Calculated properties

| Formula | Space group | System | measured | Method | Remark | Result |
|---|---|---|---|---|---|---|
| Mn3 Ni2 O8 | C2/m | temperature: 300, mass of: Mn, mass: 72.6 | - | Boltzmann equation in r2SCAN+U, with Mn's mass set to 72.6 | - | average phonon linewidth-to-frequency ratio at 300 K from the r2SCAN+U Boltzmann transport equation with the mass of one element modified 0.85 %; κC/(κP + κC) at T = 300 K (phonon BTE, r2SCAN+U, mass substitution on one element) 0.96 %; four-phonon scattering fraction for heat-carrying phonons at 300 K (BTE, r2SCAN+U, one element's mass changed) 2.9 %; mean free path above which phonons carry half of the heat at 300 K (Boltzmann transport equation, r²SCAN+U, altered mass for one element) 123.4 nm |
| O6 Sr1 W2 | Pnma | - | - | HSE06 | - | formation energy per atom -2.33 eV per atom |
| Cu1 F1 O3 P1 | P1̄ | - | - | r2SCAN+U | - | largest local moment 0.77 Bohr magnetons; magnetization 0.00 T; energy change from FM to the most stable non-FM ordering -5 meV per magnetic atom |
| spinel Y₂CdS₄ | Fd3̄m | - | density 3.94 g/cm³ (spinel, calculated from X-ray cell) | HSE06 | - | calculated minimum direct energy gap 2.11 eV; ρ 3.91 g/cm3; formation energy ΔEcp relative to the most competing phases -1 meV per atom |
| Mn6 O12 Rb1 | P1̄ | - | - | r2SCAN | - | ρ 4.84 g/cm3; formation energy ΔEcp relative to the most competing phases -7 meV per atom; E_coh 4.94 eV per atom |
| Cr1 Fe1 O6 Y2 | P2₁/c | - | - | r2SCAN+U | - | modulus of elasticity in shear 97 GPa; modulus of elasticity in tension 251 GPa |
| Sr2PbO4-type Cd₂SnO₄ (101) | - | - | - | r2SCAN | - | surface energy 1.12 J m⁻² |
| garnet-type Ca₃Sc₂Ge₃O₁₂ | - | - | - | HSE06 | - | calculated minimum direct energy gap 5.54 eV |
| Ba1 F1 S1 | C2/m | - | - | a photodiode's simulation (drift-diffusion, with HSE06's gap and AMSET on r2SCAN's bands) | for evenly absorbed light, since the calculation absorbs none | bandwidth (BW) as a photodiode 0.12 GHz; saturation photocurrent density 25.5 A/cm² |
| orthorhombic InS | Pnnm | - | - | r2SCAN+rVV10 | - | lattice thermal conductivity along the a axis at 300 K from the Boltzmann transport equation with r2SCAN 3.38 W/mK; κ_lat,b (300 K, BTE, r2SCAN) 5.65 W/mK; lattice thermal conductivity along the c axis at 300 K (BTE, r2SCAN) 7.94 W/mK; Λ50 at 300 K (phonon BTE, r2SCAN) 81.0 nm; isotope-pure κph at T = 300 K, averaged over directions (BTE, r2SCAN) 5.67 W/mK; τ_4ph⁻¹/τ_tot⁻¹ for heat-carrying modes (r2SCAN-BTE, T = 300 K) 7.0 % |
| chalcopyrite AgAlSe₂ | - | - | - | HSE06 | - | minimum vertical separation between the two lowest conduction bands near the CBM (HSE06, up to 5 eV) 0.95 eV |
| K1 Nb4 O12 Sr3 (211) | Im3̄m | - | - | r2SCAN | - | surface energy 1.51 J m⁻² |